crystal	system	functional	remark	result
solid Ga(CH6N2)(Me)3 (CH6N2 has SMILES CNN)	crystalline molecular solid, P21/c symmetry, primitive-cell Z = 4	rev-vdW-DF2	this method missed its lab check on differences between like compounds; this functional's sublimation energies depend on the pseudopotentials	vibrationless sublimation energy Δ_subE at 0 K 92.9 kJ mol⁻¹; molar sublimation enthalpy Δ_subH_m(298 K) 87.9 kJ mol⁻¹; negative of the intermolecular lattice energy 101.5 kJ mol⁻¹; conformational energy change from the in-crystal to the relaxed gas-phase geometry -8.6 kJ mol⁻¹
sublimation In2(C2H6NO)2(Me)4(s) → In2(C2H6NO)2(Me)4(g) (C2H6NO has SMILES CN(C)[O-])	molecular crystal, space group P21/c, Z = 2 in the primitive cell, hypothetical structure based on the Ga analogue	rev-vdW-DF2	this method missed its lab check on differences between like compounds; the real compound may be bridged, and far less volatile; this functional's sublimation energies depend on the pseudopotentials	vibrationless sublimation energy Δ_subE at 0 K 108.5 kJ mol⁻¹; molar sublimation enthalpy Δ_subH_m(298 K) 103.6 kJ mol⁻¹; negative of the intermolecular lattice energy 112.4 kJ mol⁻¹; conformational energy change from the in-crystal to the relaxed gas-phase geometry -3.9 kJ mol⁻¹
solid In2(C4H10N2O2)(iPr)4 (C4H10N2O2 has SMILES CN([O-])CCN(C)[O-])	molecular crystal, space group P-1, Z = 2 in the primitive cell, hypothetical structure based on the Ga analogue	PBE0-D4//rev-vdW-DF2	the same calculation in rev-vdW-DF2 missed its lab check on differences between like compounds; the real compound may be bridged, and far less volatile	vibrationless sublimation energy Δ_subE at 0 K 119.5 kJ mol⁻¹; sublimation enthalpy at 298 K from the static energy with a −2RT correction 114.6 kJ mol⁻¹; DFT-D4 dispersion term in the electronic sublimation energy 126.3 kJ mol⁻¹
the sublimation Al(tmeda)H3(s) → Al(tmeda)H3(g)	chain structure, space group P21/c, 4 formula units per primitive cell	r2SCAN+rVV10//rev-vdW-DF2	the same calculation in rev-vdW-DF2 missed its lab check on differences between like compounds	vibrationless sublimation energy Δ_subE at 0 K 125.5 kJ mol⁻¹; molar sublimation enthalpy Δ_subH_m(298 K) 118.2 kJ mol⁻¹
solid Zr(C13H14)(OMe)(Me) (C13H14 has SMILES CC(C)(c1ccc[cH-]1)c1ccc[cH-]1)	crystalline molecular solid, P21/c symmetry, primitive-cell Z = 4	PBE0-D4//rev-vdW-DF2	the same calculation in rev-vdW-DF2 missed its lab check on differences between like compounds	vibrationless sublimation energy Δ_subE at 0 K 92.4 kJ mol⁻¹; sublimation enthalpy at 298 K from the static energy with a −2RT correction 87.5 kJ mol⁻¹; DFT-D4 dispersion term in the electronic sublimation energy 97.6 kJ mol⁻¹
solid C3H6Cl6Si3 (SMILES Cl[Si]1(Cl)C[Si](Cl)(Cl)C[Si](Cl)(Cl)C1)	crystalline molecular solid, P-1 symmetry, primitive-cell Z = 2	r2SCAN-D4//rev-vdW-DF2	the same calculation in rev-vdW-DF2 missed its lab check on differences between like compounds	vibrationless sublimation energy Δ_subE at 0 K 90.3 kJ mol⁻¹; molar sublimation enthalpy Δ_subH_m(298 K) 85.8 kJ mol⁻¹; DFT-D4 dispersion term in the electronic sublimation energy 61.7 kJ mol⁻¹
solid C2H10BN (SMILES [BH3-][NH+](C)C)	crystalline molecular solid, P21/c symmetry, primitive-cell Z = 4	rev-vdW-DF2	this method missed its lab check on differences between like compounds; this functional's sublimation energies depend on the pseudopotentials	vibrationless sublimation energy Δ_subE at 0 K 83.6 kJ mol⁻¹; molar sublimation enthalpy Δ_subH_m(298 K) 78.2 kJ mol⁻¹; negative of the intermolecular lattice energy 85.8 kJ mol⁻¹; conformational energy change from the in-crystal to the relaxed gas-phase geometry -2.2 kJ mol⁻¹
sublimation Al2(C3H7S)6(s) → Al2(C3H7S)6(g) (C3H7S has SMILES CC(C)[S-])	molecular crystal, space group P-1, 1 formula unit per primitive cell, an ordered model of a disordered crystal	PBE0-D4//rev-vdW-DF2	the same calculation in rev-vdW-DF2 missed its lab check on differences between like compounds	vibrationless sublimation energy Δ_subE at 0 K 143.1 kJ mol⁻¹; sublimation enthalpy at 298 K from the static energy with a −2RT correction 138.1 kJ mol⁻¹; DFT-D4 dispersion term in the electronic sublimation energy 151.0 kJ mol⁻¹
solid Ga(C11H22N3Si2)(Me)2 (C11H22N3Si2 has SMILES C[Si](C)(C)[N-]c1cccc(N[Si](C)(C)C)n1)	molecular crystal, space group P21/c, Z = 4 in the primitive cell, hypothetical structure based on the Al analogue	r2SCAN-D4//rev-vdW-DF2	the same calculation in rev-vdW-DF2 missed its lab check on differences between like compounds	vibrationless sublimation energy Δ_subE at 0 K 110.5 kJ mol⁻¹; sublimation enthalpy at 298 K from the static energy with a −2RT correction 105.5 kJ mol⁻¹; DFT-D4 dispersion term in the electronic sublimation energy 76.2 kJ mol⁻¹
transfer of 2 CdCl2 units from the solid to the gas phase as Cd2Cl4	layered structure, space group R-3m, 1 formula unit per primitive cell	PBE0-D4//rev-vdW-DF2	the same calculation in rev-vdW-DF2 missed its lab check on differences between like compounds	vibrationless sublimation energy Δ_subE at 0 K 264.7 kJ mol⁻¹; molar sublimation enthalpy Δ_subH_m(298 K) 260.0 kJ mol⁻¹
solid scandium acetylacetonate (Sc(acac)3)	molecular crystal, space group Pbca, 8 formula units per primitive cell, hypothetical packing copied from the V analogue	rev-vdW-DF2	this method missed its lab check on differences between like compounds; this functional's sublimation energies depend on the pseudopotentials	vibrationless sublimation energy Δ_subE at 0 K 142.3 kJ mol⁻¹; molar sublimation enthalpy Δ_subH_m(298 K) 137.0 kJ mol⁻¹; negative of the intermolecular lattice energy 150.7 kJ mol⁻¹; conformational energy change from the in-crystal to the relaxed gas-phase geometry -8.4 kJ mol⁻¹
solid Zr(C16H22Si)Cl2 (C16H22Si has SMILES CC(C)(C)c1c[cH-]c([Si](C)(C)c2ccc[cH-]2)c1)	molecular crystal in P21/c with Z = 4 in the primitive cell, ordered approximant of a disordered structure	r2SCAN+rVV10//rev-vdW-DF2	the same calculation in rev-vdW-DF2 missed its lab check on differences between like compounds	vibrationless sublimation energy Δ_subE at 0 K 130.8 kJ mol⁻¹; sublimation enthalpy at 298 K from the static energy with a −2RT correction 125.9 kJ mol⁻¹
solid Ga2(C11H19N2)(OMe)(Me)4 (C11H19N2 has SMILES CC(C)(C)c1cc(C(C)(C)C)[n-]n1)	crystalline molecular solid, P21/c symmetry, primitive-cell Z = 4	rev-vdW-DF2	this method missed its lab check on differences between like compounds; this functional's sublimation energies depend on the pseudopotentials	vibrationless sublimation energy Δ_subE at 0 K 127.4 kJ mol⁻¹; sublimation enthalpy at 298 K from the static energy with a −2RT correction 122.5 kJ mol⁻¹; negative of the intermolecular lattice energy 132.3 kJ mol⁻¹; conformational energy change from the in-crystal to the relaxed gas-phase geometry -4.9 kJ mol⁻¹
WOCl4 sublimation	chain structure, space group I4, 1 formula unit per primitive cell	r2SCAN+rVV10//rev-vdW-DF2	the same calculation in rev-vdW-DF2 missed its lab check on differences between like compounds	vibrationless sublimation energy Δ_subE at 0 K 110.2 kJ mol⁻¹; molar sublimation enthalpy Δ_subH_m(298 K) 105.5 kJ mol⁻¹
solid Ga2(C10H22N2O2)(Me)4 (C10H22N2O2 has SMILES CC(C)(C)N([O-])CCN([O-])C(C)(C)C)	crystalline molecular solid, C2/c symmetry, primitive-cell Z = 2	r2SCAN+rVV10//rev-vdW-DF2	the same calculation in rev-vdW-DF2 missed its lab check on differences between like compounds	vibrationless sublimation energy Δ_subE at 0 K 120.5 kJ mol⁻¹; sublimation enthalpy at 298 K from the static energy with a −2RT correction 115.5 kJ mol⁻¹
solid Ga(hfac)(Me)2	ordered I41/a representation of a disordered molecular crystal, 8-formula-unit primitive cell, hypothetically packed as in the analogous In compound	PBE0-D4//rev-vdW-DF2	the same calculation in rev-vdW-DF2 missed its lab check on differences between like compounds	vibrationless sublimation energy Δ_subE at 0 K 65.7 kJ mol⁻¹; sublimation enthalpy at 298 K from the static energy with a −2RT correction 60.8 kJ mol⁻¹; DFT-D4 dispersion term in the electronic sublimation energy 74.6 kJ mol⁻¹